Q: What does SevenNet-l3i5 (machine-learned potential) give for SrCa2F6 (P-3m1)?
A: The formation energy is -3.97 eV/atom.

Task: estimate the PBE result for Ni₂Cu₉In₉ (P2/m, No. 10).
Answer: volume 17.0 Å³/atom

Q: What does PBEsol give for V2NbN3 (P-3m1)?
A: The density of states within about 0.2 eV of the Fermi level is 0.720 states/eV per atom.

Task: estimate the PBEsol result for In3AlP4 (R3m).
Answer: volume 24.1 Å³/atom

Task: estimate the PBE0@PBE result for Sr₂LaNbO₆ (Pmm2, No. 25).
Answer: computed smallest direct gap 5.055 eV

Q: What does WC give for YGaN2 (R-3m) (on the lattice of ScGaN2)?
A: The hole mass (harmonic mean over directions) is 0.692 m_e.

Q: What does PBEsol give for InScN2 (Pna21)?
A: The mean electron effective mass is 0.49 m_e.

Q: What does rSCAN give for Pb₂HfTiO₆ (P4/mmm, No. 123) (remark: doubtful: it includes the strain energy of another functional's geometry)?
A: The formation energy is -2.69 eV/atom.

Q: What does PBEsol give for Hf3SnO8 (Pmmm)?
A: The density is 10.15 g/cm³, the mean distance to the nearest neighbour is 2.173 Å, the lattice constant a is 3.536 Å, the lattice constant b is 5.040 Å, the lattice constant c is 7.182 Å and the mean distance from the Sn site to its 8 nearest neighbours is 2.192 Å.

Q: What does LDA give for Sc₅AlN₆ (R3, No. 146) (with the lattice vectors of Ga₅AlN₆) (remark: doubtful)?
A: The hole mass (harmonic mean over directions) is 2.268 m_e.

Task: estimate the PBEsol result for Ga3AlN4 (P3m1) (+0.5% biaxial strain in the (10-10) plane).
Answer: lattice constant c 10.33 Å, density 5.403 g/cm³, mean distance to the nearest neighbour 1.928 Å, shortest distance from Al to its first shell of neighbours 1.902 Å, longest distance from Al to its first shell of neighbours 1.920 Å and strain normal to the (10-10) plane -0.317 %

Q: What does PBEsol give for Na₂PdC₂ (P3̄m1, No. 164) (+1% (0001) biaxial strain) (remark: doubtful)?
A: The hole mass (harmonic mean over directions) is 0.736 m_e.

Q: What does PBE give for H₄AsF (P6₃mc, No. 186)?
A: The mean electron effective mass is 0.60 m_e.

Q: What does PBE0@PBE give for GeSi₂O₆ (C222, No. 21)?
A: The computed band gap is 7.16 eV.

Q: What does r2SCAN+rVV10 give for Sn₃Zr₂TiO₉ (Amm2, No. 38)?
A: The hole mass (harmonic mean over directions) is 0.531 m_e.

Task: estimate the PBEsol result for Ta2NbGe3Si3 (C2) (+1.5% uniaxial strain along [100], other dimensions held).
Answer: density of states within about 0.2 eV of the Fermi level 0.367 states/eV per atom, energy relative to the unstrained cell 3.270 meV/atom and uniaxial stress, positive in tension 4.757 GPa